Calculated properties

Ca5Pd4Ag (P4/mmm) was studied in r2SCAN, where its elastic tensor component C11 equals 90.7 GPa, its elastic tensor component C12 equals 40.9 GPa, its elastic tensor component C13 equals 38.3 GPa, its elastic tensor component C33 equals 87.0 GPa, its elastic tensor component C44 equals 26.0 GPa and its elastic tensor component C66 equals 25.5 GPa.

Fe1 O6 Te1 Zn2 (P1) was studied in r2SCAN+U, where its elastic tensor component C45 equals -2.9 GPa, its elastic tensor component C46 equals -7.1 GPa and its elastic tensor component C56 equals -1.9 GPa.

Within r2SCAN, K1 N1 O3 (R3m) is found to have an elastic tensor component C11 of 49.3 GPa, an elastic tensor component C12 of 16.8 GPa, an elastic tensor component C13 of 12.1 GPa, an elastic tensor component C33 of 14.9 GPa, an elastic tensor component C44 of 7.0 GPa and an elastic tensor component C14 of -5.6 GPa.

the rubidium iron oxide Rb3FeO3 (C2/m) was studied in r2SCAN+U, where its elastic tensor component C44 equals 16.3 GPa, its elastic tensor component C55 equals 24.6 GPa, its elastic tensor component C66 equals 10.9 GPa, its elastic tensor component C15 equals -4.4 GPa, its elastic tensor component C25 equals -0.3 GPa and its elastic tensor component C35 equals 2.4 GPa.

Within r2SCAN, the zinc niobium sulfide ZnNb6S8 (P-3) is found to have an elastic tensor component C11 of 150 GPa, an elastic tensor component C12 of 41.0 GPa, an elastic tensor component C13 of 68.0 GPa, an elastic tensor component C33 of 219 GPa, an elastic tensor component C44 of 72.4 GPa and an elastic tensor component C14 of 0.3 GPa.

Within r2SCAN, InAl3N4 (Cm) is found to have an elastic tensor component C46 of -5.1 GPa.

Within r2SCAN, the lithium copper germanide LiCu2Ge (Fm-3m) is found to have an elastic tensor component C11 of 123 GPa, an elastic tensor component C12 of 92.6 GPa and an elastic tensor component C44 of 88.5 GPa.

the cadmium tin oxide Cd2SnO4 (Pbam) was studied in r2SCAN, where its elastic tensor component C11 equals 276 GPa, its elastic tensor component C12 equals 132 GPa, its elastic tensor component C13 equals 98.8 GPa, its elastic tensor component C22 equals 188 GPa, its elastic tensor component C23 equals 108 GPa and its elastic tensor component C33 equals 281 GPa.

Within r2SCAN, the tantalum molybdenum arsenide Ta4MoAs4 (I4/m) is found to have an elastic tensor component C11 of 224 GPa, an elastic tensor component C12 of 128 GPa, an elastic tensor component C13 of 76.4 GPa, an elastic tensor component C33 of 242 GPa, an elastic tensor component C44 of 95.5 GPa and an elastic tensor component C66 of 98.4 GPa.

NaAlSi2O6 jadeite was studied in r2SCAN, where its elastic tensor component C46 equals 13.0 GPa.

the scandium platinum silicide Sc3Pt2Si4 (C2/m) was studied in r2SCAN, where its elastic tensor component C44 equals 54.9 GPa, its elastic tensor component C55 equals 76.9 GPa, its elastic tensor component C66 equals 73.5 GPa, its elastic tensor component C15 equals -24.1 GPa, its elastic tensor component C25 equals -25.2 GPa and its elastic tensor component C35 equals -38.6 GPa.

Zr3NbBi (C2/m) was studied in r2SCAN, where its elastic tensor component C44 equals 55.0 GPa, its elastic tensor component C55 equals 41.9 GPa, its elastic tensor component C66 equals 47.9 GPa, its elastic tensor component C15 equals -0.6 GPa, its elastic tensor component C25 equals 2.5 GPa and its elastic tensor component C35 equals 9.7 GPa.

Within r2SCAN+U, NaSmCoWO6 (P21) is found to have an elastic tensor component C44 of 69.0 GPa, an elastic tensor component C55 of 65.8 GPa, an elastic tensor component C66 of 66.1 GPa, an elastic tensor component C15 of 4.8 GPa, an elastic tensor component C25 of -2.7 GPa and an elastic tensor component C35 of 8.4 GPa.

Within r2SCAN, Co2 Ga1 In1 Mn2 Ni2 (P-4m2) is found to have an elastic tensor component C11 of 298 GPa, an elastic tensor component C12 of 52.4 GPa, an elastic tensor component C13 of 128 GPa, an elastic tensor component C33 of 222 GPa, an elastic tensor component C44 of 125 GPa and an elastic tensor component C66 of 50.7 GPa.

Within r2SCAN, Sr3Ir4In4 intermetallic (I-43m) is found to have an elastic tensor component C11 of 129 GPa, an elastic tensor component C12 of 73.8 GPa and an elastic tensor component C44 of 44.4 GPa.

Within r2SCAN, Ca2Zn3Ga5 intermetallic (P-4m2) is found to have an elastic tensor component C11 of 100 GPa, an elastic tensor component C12 of 34.8 GPa, an elastic tensor component C13 of 49.5 GPa, an elastic tensor component C33 of 116 GPa, an elastic tensor component C44 of 28.7 GPa and an elastic tensor component C66 of 33.3 GPa.